r²SCAN+U+rVV10 and HSE06 gives CrSO4·5H2O in P-1 a wavenumber of the most intense infrared band of 3352 1/cm, an infrared intensity I_IR of the strongest IR-active phonon of 3078 km/mol, a sum of infrared (IR) band intensities of 22218 km/mol and a highest LO frequency of the IR-active modes of 3659 1/cm. DFT-r2SCAN gives Y2RhSbO7 in Imma a wavenumber of the most intense infrared band of 414 1/cm, an infrared intensity I_IR of the strongest IR-active phonon of 1254 km/mol, a sum of infrared (IR) band intensities of 8278 km/mol and a highest LO frequency of the IR-active modes of 770 1/cm. r²SCAN+U and HSE06 predicts that CaMnO2 in R-3m has a wavenumber of the most intense infrared band of 290 1/cm, an infrared intensity I_IR of the strongest IR-active phonon of 1666 km/mol, a sum of infrared (IR) band intensities of 2763 km/mol and a highest LO frequency of the IR-active modes of 571 1/cm. DFT-r2SCAN predicts that half-Heusler ScNiSb has a wavenumber of the most intense infrared band of 244 1/cm, an infrared intensity I_IR of the strongest IR-active phonon of 508 km/mol, a sum of infrared (IR) band intensities of 713 km/mol and a highest LO frequency of the IR-active modes of 265 1/cm. DFT-r2SCAN predicts that BaMgO2 in P4/nmm has a wavenumber of the most intense infrared band of 439 1/cm, an infrared intensity I_IR of the strongest IR-active phonon of 868 km/mol, a sum of infrared (IR) band intensities of 2533 km/mol and a highest LO frequency of the IR-active modes of 582 1/cm. r²SCAN+U and HSE06 predicts that KAg2FeV2O8 in P-3 has a wavenumber of the most intense infrared band of 726 1/cm, an infrared intensity I_IR of the strongest IR-active phonon of 6858 km/mol, a sum of infrared (IR) band intensities of 13699 km/mol and a highest LO frequency of the IR-active modes of 982 1/cm. r²SCAN+U and HSE06 gives GeV2O4F2 in Pnma a wavenumber of the most intense infrared band of 497 1/cm, an infrared intensity I_IR of the strongest IR-active phonon of 1052 km/mol, a sum of infrared (IR) band intensities of 6348 km/mol and a highest LO frequency of the IR-active modes of 854 1/cm. DFT-r2SCAN predicts that northupite (Na3Mg(CO3)2Cl) has a wavenumber of the most intense infrared band of 1457 1/cm, an infrared intensity I_IR of the strongest IR-active phonon of 2859 km/mol, a sum of infrared (IR) band intensities of 6923 km/mol and a highest LO frequency of the IR-active modes of 1536 1/cm. DFT-r2SCAN gives TaSeO5 in P1 a wavenumber of the most intense infrared band of 571 1/cm, an infrared intensity I_IR of the strongest IR-active phonon of 1813 km/mol, a sum of infrared (IR) band intensities of 8197 km/mol and a highest LO frequency of the IR-active modes of 1001 1/cm. DFT-r2SCAN gives SrZnO2 in Pna21 a wavenumber of the most intense infrared band of 343 1/cm, an infrared intensity I_IR of the strongest IR-active phonon of 618 km/mol, a sum of infrared (IR) band intensities of 2049 km/mol and a highest LO frequency of the IR-active modes of 587 1/cm. r²SCAN+rVV10 and r²SCAN predicts that chalcopyrite LiInSe2 in I-42d has a wavenumber of the most intense infrared band of 340 1/cm, an infrared intensity I_IR of the strongest IR-active phonon of 361 km/mol, a sum of infrared (IR) band intensities of 909 km/mol and a highest LO frequency of the IR-active modes of 369 1/cm. r²SCAN+rVV10 and r²SCAN gives monoclinic GaTe in C2/m a wavenumber of the most intense infrared band of 176 1/cm, an infrared intensity I_IR of the strongest IR-active phonon of 92.6 km/mol, a sum of infrared (IR) band intensities of 216 km/mol and a highest LO frequency of the IR-active modes of 277 1/cm. DFT-r2SCAN gives Ca2BN2H in Pnma a wavenumber of the most intense infrared band of 1752 1/cm, an infrared intensity I_IR of the strongest IR-active phonon of 1369 km/mol, a sum of infrared (IR) band intensities of 6669 km/mol and a highest LO frequency of the IR-active modes of 1811 1/cm. r²SCAN and HSE06 predicts that BaCaFeN2 in C2/m has a wavenumber of the most intense infrared band of 584 1/cm, an infrared intensity I_IR of the strongest IR-active phonon of 1512 km/mol, a sum of infrared (IR) band intensities of 3408 km/mol and a highest LO frequency of the IR-active modes of 683 1/cm. r²SCAN+U and HSE06 predicts that AgV2(PO4)(P2O7) in C2/c has a wavenumber of the most intense infrared band of 1077 1/cm, an infrared intensity I_IR of the strongest IR-active phonon of 2040 km/mol, a sum of infrared (IR) band intensities of 16086 km/mol and a highest LO frequency of the IR-active modes of 1239 1/cm. DFT-r2SCAN predicts that half-Heusler TiNiSn has a wavenumber of the most intense infrared band of 252 1/cm, an infrared intensity I_IR of the strongest IR-active phonon of 1339 km/mol, a sum of infrared (IR) band intensities of 1368 km/mol and a highest LO frequency of the IR-active modes of 290 1/cm. r²SCAN and HSE06 predicts that Gd2Zr2O7 in Fd-3m has a wavenumber of the most intense infrared band of 321 1/cm, an infrared intensity I_IR of the strongest IR-active phonon of 5779 km/mol, a sum of infrared (IR) band intensities of 13136 km/mol and a highest LO frequency of the IR-active modes of 691 1/cm. r²SCAN+rVV10 and r²SCAN gives RbYTe2 in P63/mmc a wavenumber of the most intense infrared band of 129 1/cm, an infrared intensity I_IR of the strongest IR-active phonon of 620 km/mol, a sum of infrared (IR) band intensities of 743 km/mol and a highest LO frequency of the IR-active modes of 195 1/cm. r²SCAN+U and HSE06 gives Mn3Nb6O11 in P-3m1 a wavenumber of the most intense infrared band of 577 1/cm, an infrared intensity I_IR of the strongest IR-active phonon of 6478 km/mol, a sum of infrared (IR) band intensities of 18483 km/mol and a highest LO frequency of the IR-active modes of 689 1/cm. DFT-r2SCAN gives Ba3SrSn4O12 in Pmmm a wavenumber of the most intense infrared band of 247 1/cm, an infrared intensity I_IR of the strongest IR-active phonon of 2459 km/mol, a sum of infrared (IR) band intensities of 15873 km/mol and a highest LO frequency of the IR-active modes of 755 1/cm. r²SCAN and HSE06 gives BaCuSi2O6 in I4/mmm a wavenumber of the most intense infrared band of 1093 1/cm, an infrared intensity I_IR of the strongest IR-active phonon of 1898 km/mol, a sum of infrared (IR) band intensities of 6704 km/mol and a highest LO frequency of the IR-active modes of 1165 1/cm. DFT-r2SCAN gives Ca2AlSbO6 in P21/c a wavenumber of the most intense infrared band of 373 1/cm, an infrared intensity I_IR of the strongest IR-active phonon of 753 km/mol, a sum of infrared (IR) band intensities of 7913 km/mol and a highest LO frequency of the IR-active modes of 787 1/cm. r²SCAN and HSE06 gives AgSO4·H2O in P-1 a wavenumber of the most intense infrared band of 3326 1/cm, an infrared intensity I_IR of the strongest IR-active phonon of 2388 km/mol, a sum of infrared (IR) band intensities of 10358 km/mol and a highest LO frequency of the IR-active modes of 3406 1/cm. r²SCAN+U and HSE06 predicts that melilite-type Ba2FeGe2O7 has a wavenumber of the most intense infrared band of 307 1/cm, an infrared intensity I_IR of the strongest IR-active phonon of 1512 km/mol, a sum of infrared (IR) band intensities of 6370 km/mol and a highest LO frequency of the IR-active modes of 845 1/cm. r²SCAN+U and HSE06 gives BaYCuCoO5 in P4mm a wavenumber of the most intense infrared band of 334 1/cm, an infrared intensity I_IR of the strongest IR-active phonon of 1644 km/mol, a sum of infrared (IR) band intensities of 6517 km/mol and a highest LO frequency of the IR-active modes of 666 1/cm. DFT-r2SCAN predicts that Sr3AgSbO6 in R-3c has a wavenumber of the most intense infrared band of 333 1/cm, an infrared intensity I_IR of the strongest IR-active phonon of 1420 km/mol, a sum of infrared (IR) band intensities of 6470 km/mol and a highest LO frequency of the IR-active modes of 620 1/cm. r²SCAN and PBEsol+U gives Bi4MnS7 in C2/m a wavenumber of the most intense infrared band of 71 1/cm, an infrared intensity I_IR of the strongest IR-active phonon of 3834 km/mol, a sum of infrared (IR) band intensities of 10431 km/mol and a highest LO frequency of the IR-active modes of 305 1/cm. r²SCAN+U and HSE06 gives fluorite-type CoF2 a wavenumber of the most intense infrared band of 258 1/cm, an infrared intensity I_IR of the strongest IR-active phonon of 690 km/mol, a sum of infrared (IR) band intensities of 690 km/mol and a highest LO frequency of the IR-active modes of 458 1/cm. DFT-r2SCAN gives LaRhO3 in Pnma a wavenumber of the most intense infrared band of 541 1/cm, an infrared intensity I_IR of the strongest IR-active phonon of 785 km/mol, a sum of infrared (IR) band intensities of 3671 km/mol and a highest LO frequency of the IR-active modes of 609 1/cm. r²SCAN+U and HSE06 predicts that V(PO4)F in P-1 has a wavenumber of the most intense infrared band of 894 1/cm, an infrared intensity I_IR of the strongest IR-active phonon of 2010 km/mol, a sum of infrared (IR) band intensities of 11325 km/mol and a highest LO frequency of the IR-active modes of 1241 1/cm. DFT-r2SCAN predicts that TlIO3 in R3m has a wavenumber of the most intense infrared band of 703 1/cm, an infrared intensity I_IR of the strongest IR-active phonon of 1974 km/mol, a sum of infrared (IR) band intensities of 2894 km/mol and a highest LO frequency of the IR-active modes of 787 1/cm. DFT-r2SCAN gives NaTlO2 in R-3m a wavenumber of the most intense infrared band of 269 1/cm, an infrared intensity I_IR of the strongest IR-active phonon of 1633 km/mol, a sum of infrared (IR) band intensities of 2042 km/mol and a highest LO frequency of the IR-active modes of 468 1/cm.